Computed values

| Crystal | Space group | System | Method | Remark | Result |
|---|---|---|---|---|---|
| Hf2Zr7 | P-62m | (10-10) surface, 14.9 Å film | r2SCAN+SOC | - | density of states within about 0.2 eV of the Fermi level 1.261 states/eV per atom |
| iron monosilicide (FeSi) | - | (110) slab, thickness ~14 Å, Os replacing the outermost Fe atoms | DFT-r2SCAN | - | density of states within about 0.2 eV of the Fermi level 0.303 states/eV per atom |
| monoclinic Sc₃Se₂S₂(110) surface | C2/m, #12 | 3.5 Å thin film | WC | doubtful: a missing or small moment may come from starting with too little spin, or none | density of states within about 0.2 eV of the Fermi level 0.859 states/eV per atom |
| tetragonal Zr₄PtCu(100) surface | I422, #97 | 13.3 Å thin film | optPBE-vdW | - | density of states within about 0.2 eV of the Fermi level 1.149 states/eV per atom |
| tetragonal Fe₆PtPdNi₂(110) surface | P4mm, #99 | 7.5 Å thin film | DFT-HSE06 | - | density of states within about 0.2 eV of the Fermi level 0.328 states/eV per atom; spin polarisation near the Fermi level -31.34 %; largest spin moment on one atom 3.507 μB |
| SrAu2Ge2 | P4/nmm | - | r2SCAN+SOC | - | density of states within about 0.2 eV of the Fermi level 0.377 states/eV per atom |
| Ti2TaMo3 | P4mm | (110) surface, 8.9 Å film | BEEF-vdW | - | density of states within about 0.2 eV of the Fermi level 1.002 states/eV per atom |
| orthorhombic nickel monosilicide (NiSi) | Pmmn, #59 | (100) slab, 7.4 Å thin film | DFT-PBEsol | - | density of states within about 0.2 eV of the Fermi level 0.479 states/eV per atom |
| cubic TaMn | Pm-3m, #221 | - | HISS | - | density of states within about 0.2 eV of the Fermi level 0.159 states/eV per atom; mean Fermi velocity 8.088 10⁵ m/s |
| cubic IrCoGe₂(110) surface | Fm-3m, #225 | 8.5 Å thin film | SCAN+rVV10 | - | density of states within about 0.2 eV of the Fermi level 0.476 states/eV per atom; largest spin moment on one atom 1.600 μB |
| tetragonal VCu₂(101) surface | I4/mmm, #139 | 9.8 Å thin film | WC | - | density of states within about 0.2 eV of the Fermi level 0.966 states/eV per atom |
| Mg₃PdIn | - | (001) slab, thickness: approx. 9 Å, indexing: ordered cell | OFR2 | doubtful | density of states within about 0.2 eV of the Fermi level 0.573 states/eV per atom |